Calculated properties

DFT-r2SCAN gives L12 AlCu3 (Pm-3m) a bulk modulus of 151 GPa.
DFT-PBE gives Pb6SeS5 (C2/m) a bulk modulus of 52 GPa.
MACE-MPA-0 (machine-learned potential) gives Sn2PbSi2Ge5 (C2) a bulk modulus of 49 GPa.
SevenNet-0 (machine-learned potential) gives TiTaNbAl9 (Cm) a bulk modulus of 119 GPa.